Simulation summary

WPt2 (space group Immm, orthorhombic), ε_biax = +3% in the (001) plane by r2SCAN+D3(BJ)-ATM → density of states within about 0.2 eV of the Fermi level 0.544 states/eV per atom, mean Fermi velocity 5.645 10⁵ m/s, energy relative to the unstrained cell 49.02 meV/atom, mean in-plane stress, positive in tension 16.41 GPa
CoPdP (space group P4/nmm, tetragonal) by LDA (VWN) → density of states within about 0.2 eV of the Fermi level 0.262 states/eV per atom
CuCrSe2 (space group R3m), at 5 GPa by r2SCAN+rVV10 → density of states within about 0.2 eV of the Fermi level 0.061 states/eV per atom, spin polarisation near the Fermi level 83.56 %, largest spin moment on one atom 2.982 μB
ordered CdSn0.5Si0.5As2 (space group I-42m, tetragonal), [100] axis strained uniaxially by +3.6% by vdW-DF-cx → density of states within about 0.2 eV of the Fermi level 0.117 states/eV per atom
NbZr3C4 (space group Pmmm, orthorhombic) by vdW-DF2 → density of states within about 0.2 eV of the Fermi level 0.253 states/eV per atom
GeSc2STe3 (space group R3m, rhombohedral), +1% biaxial (0001) strain at constant perpendicular cell length by DFT-HSE06 → density of states within about 0.2 eV of the Fermi level 0.208 states/eV per atom
PtSe (space group R3m) by r2SCAN+SOC → density of states within about 0.2 eV of the Fermi level 0.441 states/eV per atom
HgSnBiP (space group I212121, orthorhombic) by DFT-r2SCAN (remark: doubtful: the average over energy may be far from the value at the Fermi level itself, and can even change the other way) → density of states within about 0.2 eV of the Fermi level 0.120 states/eV per atom
TiVMo2O6 (space group R3, rhombohedral), +3.6% biaxial (0001) strain at constant perpendicular cell length by vdW-DF-C09 (remark: doubtful) → density of states within about 0.2 eV of the Fermi level 0.476 states/eV per atom, spin polarisation near the Fermi level -67.58 %, largest spin moment on one atom 1.619 μB
Mg3Pt2Au (space group P4/mmm, tetragonal), ε_biax = -1.5% in the (110) plane by DFT-HSE06 → density of states within about 0.2 eV of the Fermi level 0.201 states/eV per atom, energy relative to the unstrained cell 4.592 meV/atom, mean in-plane stress, positive in tension -3.064 GPa
Zn2AuCu (space group P4/mmm, tetragonal), with the lattice vectors of Pt2AuCu by OFR2 → density of states within about 0.2 eV of the Fermi level 0.279 states/eV per atom, mean Fermi velocity 9.606 10⁵ m/s
Ba2Rh2Si3Ge3 (space group C2), -2.25% uniaxial strain along [001], other dimensions held by DFT-PBEsol → density of states within about 0.2 eV of the Fermi level 0.407 states/eV per atom, energy relative to the unstrained cell 5.180 meV/atom, uniaxial stress, positive in tension -3.804 GPa
CaYCuGa (space group F-43m, cubic) by r2SCAN+rVV10 → density of states within about 0.2 eV of the Fermi level 0.519 states/eV per atom, mean Fermi velocity 5.356 10⁵ m/s
Ta2HfVN4 (space group P4mm), on the lattice of Ta2NbVN4 by DFT-HSE06 → density of states within about 0.2 eV of the Fermi level 0.350 states/eV per atom
ScRhAg2 (space group I4/mmm, tetragonal) by MS2 → density of states within about 0.2 eV of the Fermi level 0.369 states/eV per atom, mean Fermi velocity 4.866 10⁵ m/s
ZrAgGe2 (space group P4/nmm, tetragonal) by OFR2 (remark: doubtful) → density of states within about 0.2 eV of the Fermi level 0.449 states/eV per atom
MnRhPtIn (space group F-43m, cubic) by DFT-PBEsol → density of states within about 0.2 eV of the Fermi level 0.578 states/eV per atom, mean Fermi velocity 4.473 10⁵ m/s, spin polarisation near the Fermi level -22.03 %, largest spin moment on one atom 3.861 μB
InB4P4Sb (space group Imm2, orthorhombic) by SCAN → density of states within about 0.2 eV of the Fermi level 0.058 states/eV per atom
NbPtAl2 (space group P4/mmm, tetragonal), [001] axis strained uniaxially by +0.75% by DFT-r2SCAN → density of states within about 0.2 eV of the Fermi level 0.442 states/eV per atom, mean Fermi velocity 4.563 10⁵ m/s, energy relative to the unstrained cell 0.096 meV/atom, uniaxial stress, positive in tension 0.097 GPa
Ti4PtCu (space group P4/mmm), on the lattice of Ti4PtAg by BEEF-vdW → density of states within about 0.2 eV of the Fermi level 0.753 states/eV per atom
Y3Zr2N4 (space group P-3m1, trigonal) by DFT-HSE06 → density of states within about 0.2 eV of the Fermi level 0.333 states/eV per atom
ZrAg5O3 (space group P31m) by optB88-vdW → density of states within about 0.2 eV of the Fermi level 0.153 states/eV per atom
Sr2Ag (space group I4/mmm, tetragonal) by r2SCAN+D4 (remark: doubtful) → density of states within about 0.2 eV of the Fermi level 0.887 states/eV per atom
CaNi3Al2 (space group P6/mmm, hexagonal), pressurized to 4 GPa by DFT-HSE06 (remark: doubtful) → density of states within about 0.2 eV of the Fermi level 0.228 states/eV per atom